Computed values

Ir3B2 (Imma, no. 74) by r2SCAN meta-GGA => a-axis length 2.839 Å, b 5.723 Å, unit-cell edge length c 14.52 Å, calculated density 16.85 g/cm3, average nearest-neighbour interatomic distance 2.115 Å
RuAsSe (P2_1, no. 4), +2% (001) biaxial strain by HSE06 hybrid DFT => atomic volume 17.8 Å³ per atom